DFT results

crystal  symmetry  functional  formation energy [eV per atom]
Rh₂SbSi  Pmc2₁  r2SCAN meta-GGA  -0.63
Eu₂O₇SrTi₂  I4/mmm  r2SCAN meta-GGA  -3.41
Cu₂I₆Np  C2/m  r²SCAN+U+rVV10  -0.74
S₂₄Ti₁₃  P1̄  r2SCAN meta-GGA  -1.54